Simulation summary

r2SCAN+rVV10 predicts that Ba-doped monoclinic Hf$_{0.5}$Zr$_{0.5}$O$_{2}$ (P21/c) with Ba on 3.12% of cation sites and charge-compensating vacancies on 1.56% of O sites (in-plane cell vectors of the polar phase's (001) plane scaled by +3% biaxial strain, own orientation of lowest energy, one special quasi-random Zr$_{16}$Hf$_{15}$BaO$_{63}$ cell) has a mean Born dynamical charge of Ba of 2.88 e, a mean Born dynamical charge of Hf of 5.17 e, a mean Born dynamical charge of Zr of 5.22 e and a mean Born dynamical charge of O of -2.60 e.
r2SCAN+rVV10 gives barium-doped tetragonal ZrO$_{2}$ (space group P42/nmc) with Ba on 3.12% of its cation sites and compensating vacancies on 1.56% of its O sites (in-plane cell vectors of the polar phase's (111) plane scaled by -3% biaxial strain, own orientation of lowest energy, one special quasi-random Zr$_{31}$BaO$_{63}$ cell) (remark: the tetragonal cell is distorted, and is tetragonal only on average) a mean Born dynamical charge of Ba of 2.85 e, a mean Born dynamical charge of Zr of 5.27 e and a mean Born dynamical charge of O of -2.64 e.